DFT results

At the AM05 level, Cd₃Sn₂Se₂Te₃ in No. 160 (constrained to the Sn₂Ge₃Se₂Te₃ lattice) shows a density of states within about 0.2 eV of the Fermi level of 0.205 states/eV per atom.

At the MS-B86bl level, YB2C2 in P4/mbm (on the lattice of LaB2C2) shows a density of states within about 0.2 eV of the Fermi level of 0.201 states/eV per atom.

At the DFT-PBEsol level, Ni₅SiAs in No. 123 (constrained to the Ni₅GaAs lattice) shows a density of states within about 0.2 eV of the Fermi level of 0.601 states/eV per atom.

At the DFT-PBEsol level, PdLa₂Mg₂ in No. 139 (ε_biax = -1.5% in the (001) plane) shows a density of states within about 0.2 eV of the Fermi level of 0.891 states/eV per atom and a mean in-plane stress, positive in tension of -0.803 GPa.

At the DFT (LDA) level, AuGeSiP₃ in No. 8 (constrained to the AgGeSiP₃ lattice) shows a density of states within about 0.2 eV of the Fermi level of 0.145 states/eV per atom.

At the r2SCAN+rVV10 level, YNi3Cu2 in P6/mmm (+0.75% biaxial strain in the (0001) plane) shows a density of states within about 0.2 eV of the Fermi level of 0.659 states/eV per atom, an energy relative to the unstrained cell of 1.326 meV/atom and a mean in-plane stress, positive in tension of 2.054 GPa.

At the rev-vdW-DF2 level, ordered CaGe₂As₀.₅P₁.₅ in No. 6 ([010]–[001] shear strain: +4.5%) shows a density of states within about 0.2 eV of the Fermi level of 0.063 states/eV per atom, an energy relative to the unstrained cell of 7.919 meV/atom and a shear stress of 2.559 GPa.

At the DFT-HSE06 level, CuRuBaGe₂ in No. 119 shows a density of states within about 0.2 eV of the Fermi level of 0.419 states/eV per atom, a shear modulus (Hill average) of 29.07 GPa, a Young's modulus (Hill average) of 75.37 GPa, an elastic constant C11 of 110.4 GPa, an elastic constant C12 of 40.77 GPa and an elastic constant C13 of 52.36 GPa.

According to DFT-PBEsol, TlLu₃C in No. 221 has a density of states within about 0.2 eV of the Fermi level of 0.116 states/eV per atom, a shear modulus (Hill average) of 78.80 GPa, a Young's modulus (Hill average) of 184.5 GPa, an elastic constant C11 of 211.7 GPa, an elastic constant C12 of 34.17 GPa and an elastic constant C44 of 72.79 GPa.

According to PBEsol+U, La2Ni2Ga in Immm (on the lattice of Y2Ni2Ga) has a density of states within about 0.2 eV of the Fermi level of 0.720 states/eV per atom.

According to DFT-PBEsol, YNiHgSn2 in I-4m2 has a density of states within about 0.2 eV of the Fermi level of 0.318 states/eV per atom.

At the HSE03+SOC level, TiMo6Ga in Amm2 (remark: doubtful: the average over energy may be far from the value at the Fermi level itself, and can even change the other way) shows a density of states within about 0.2 eV of the Fermi level of 0.673 states/eV per atom.